compound & system & functional & remark & energy of the pre-reaction complex relative to the gas-phase molecule and the bare glass [eV] \\
\hline
hydrogenated amorphous silicon carbide (SiC:H) with 42% H (modelled as Si40C44H60) & reaction Si-H + HBr → Si-Br + H2 of one molecule with one Si-H bond, at one 1.49 Å bond picked as typical, with the attacked Si bonded to 2 H and 2 C, and the leaving H to 1 Si & rev-vdW-DF2 on r2SCAN+rVV10 geometries & not checked against measurements; the glass is a bond-switching model & 0.43 \\
amorphous organosilicate dielectric (SiCOH) containing one -CH3 group per silicon atom (simulated as Si22C22O33H66) & reaction Si-CH3 + CH3OH → Si-OCH3 + CH4 of one molecule with one Si-CH3 bond, a single typical 1.86 Å bond between the attacked Si (bound to 2 O, 2 C) and the leaving C (bound to 3 H, 1 Si, angles to the bond 110°, 111°, 112°) & r2SCAN on r2SCAN+rVV10 geometries & not checked against measurements; the glass is a bond-switching model & 0.03 \\
amorphous phase of GeSe & reaction Ge-Se + H2 → Ge-H + H-Se of one molecule with one Ge-Se bond, attack on Ge bonded to 3 Se, cleaving one typical 2.52 Å bond to Se that bridges 2 Ge at 109° & r2SCAN+rVV10 & not checked against measurements; a learned potential made the glass; includes a lasting rearrangement of the glass & 0.23 \\
amorphous Al3O3N & reaction Al-N + H2 → Al-H + H-N of one molecule with one Al-N bond, at one 1.89 Å bond picked as typical, with the attacked Al bonded to 1 O and 3 N, and the leaving N to 4 Al at angles of 82°, 88° and 114° to the bond & PBE0-D3(BJ) on r2SCAN+rVV10 geometries & not checked against measurements; a learned potential made the glass; the search is unsure in glasses with a metal & 1.93 \\